Within r2SCAN, hexagonal NiCaAs in No. 187 is found to have a dNN(Ni–As) of 2.30 Å and a dNN(Ca–Ni) of 3.12 Å. orthorhombic SnAl3Y4 in No. 25 was studied in r2SCAN, where its number of 4d electrons per yttrium atom in filled states equals 2.0, its normalized first moment of the occupied Y 4d projected density of states about EF equals -1.47 eV, its number of 3p electrons per aluminum atom in filled states equals 2.4, its normalized first moment of the occupied Al 3p projected density of states about EF equals -1.80 eV, its number of 5s electrons per tin atom in filled states equals 1.3 and its normalized first moment of the occupied Sn 5s projected density of states about EF equals -7.79 eV. Within r2SCAN, orthorhombic Ta2P in No. 58 is found to have an electronic density of states at the Fermi level N(EF) of 0.39 per eV per atom. Within r2SCAN+rVV10, tetragonal AuGe4Te5 in No. 139 is found to have a width of the hyperbolic frequency range of 0.00 eV and a mean imaginary part of the interband dielectric function from 800 to 2500 nm of 82. Within r2SCAN+rVV10, K6H4S in Cmcm is found to have an average Bader volume per K atom of 24.1 Å^3, an average Bader volume per H atom of 21.2 Å^3 and an average Bader volume per S atom of 43.9 Å^3. Within HSE06, rhombohedral Tl5K3Br8 in No. 166 is found to have a calculated smallest direct gap of 3.23 eV, a calculated Eg (with SOC) of 2.69 eV and a calculated direct band gap with SOC of 2.69 eV. Ti2O3 in P-1 was studied in r2SCAN+U shifted to the HSE06 gap, where its calculated absorption onset relative to the band gap equals 0.07 eV, its E_onset (direct absorption, α = 10/μm) equals 2.07 eV, its coefficient of direct absorption for 589 nm light equals 12 per μm and its ideal solar conversion efficiency of a 0.5 micron thick PV cell without phonon-assisted absorption equals 26.7 %. orthorhombic Rb4O6 in No. 43 was studied in r2SCAN, where its average Bader volume per Rb atom equals 25.8 Å^3 and its average Bader volume per O atom equals 16.1 Å^3. Within r2SCAN, rhombohedral Au2IrMg4 in No. 166 is found to have a color coordinate L* of 82, a color coordinate a* of -3, a colour coordinate b* of -4 and a CIELAB chroma C* of 5. Within r2SCAN+rVV10, hexagonal SrSeHI in No. 186 is found to have an energy separation between the two highest valence bands of 0.00 eV. Within r2SCAN, Ni3S in C2 is found to have a calculated electronic band gap of 0.0 eV. Within HSE06, trigonal Mg2IBr3 in No. 164 is found to have a calculated electronic band gap of 5.3 eV. Within r2SCAN+U, SmCu3Fe4O12 in Im-3 is found to have a Sm-site Vzz of 0.00 ×10²¹ V/m², a Cu-site Vzz of -13.2 ×10²¹ V/m², an EFG asymmetry parameter η at the Cu site of 0.28, a modulus of the copper nuclear quadrupole coupling e²Qq/h of 70.4 MHz, a max. NQR freq. (Cu) of 35.6 MHz and a Fe-site Vzz of -0.70 ×10²¹ V/m². orthorhombic Zn5PdY2 in No. 63 was studied in r2SCAN, where its ΔHf equals -0.5 eV per atom. orthorhombic Pt3V in No. 59 was studied in r2SCAN, where its max. atomic-sphere spin moment ms equals 0.96 μ_B. In experiments on Pt3V (phase not stated), the ordered moment is 1 μB (for V, 1.7 K, atomically ordered). cubic InAgCa2 in No. 225 was studied in r2SCAN, where its absorption cross section per unit volume of a small sphere in water from 400 to 700 nm equals 31 μm²/μm³ and its absorption cross section per unit volume of a small sphere in water from 700 to 1350 nm equals 8.4 μm²/μm³.